orthorhombic AlCrZr [Imma, No. 74]; DFT (r2SCAN); local magnetic moment on Zr 0.51 μB
orthorhombic BiSr$_{4}$AsN [Cmcm, No. 63]; r2SCAN+rVV10; local magnetic moment on N 0.36 μB
monoclinic BaNiSe$_{2}$O$_{6}$ [C2/c, No. 15]; r2SCAN+U; local magnetic moment on Ni 1.65 μB
tetragonal AuRh$_{2}$Y [P4/mmm, No. 123]; DFT (r2SCAN); local magnetic moment on Y -0.04 μB; local magnetic moment on Rh 0.43 μB; local magnetic moment on Au 0.08 μB
orthorhombic MnLi$_{5}$I$_{8}$ [Cmmm, No. 65]; r2SCAN+U+rVV10; local magnetic moment on Mn 4.36 μB
Tl2PuBr6 [P21/c]; r2SCAN+U; local magnetic moment on Pu 4.04 μB
tetragonal CoLaCa$_{2}$Sr [P4/mmm, No. 123]; DFT (r2SCAN); local magnetic moment on Sr 0.07 μB; local magnetic moment on Ca -0.04 μB; local magnetic moment on La -0.11 μB; local magnetic moment on Co 1.02 μB
triclinic CuC$_{6}$O$_{6}$S$_{2}$F$_{4}$·6H$_{2}$O [P$\bar{1}$, No. 2]; r2SCAN+rVV10; local magnetic moment on Cu 0.76 μB